When PdPtNi3GeSi3 (Pm) is calculated with LAK (remark: doubtful: it includes the strain energy of another functional's geometry), the formation energy referenced to the Amm2 phases of Pd2Ni3GeSi3 and Pt2Ni3GeSi3 is -6.487 meV atom⁻¹.